First-principles data

At the r2SCAN level, Zn substituting for Cu in CoCuAl2 (Fm-3m) (1 in 8) shows an a-axis lattice constant of 5.789 Å, a mean dopant-site bond length (CN = 8) of 2.546 Å and a change in cell volume per atom of 0.679 %.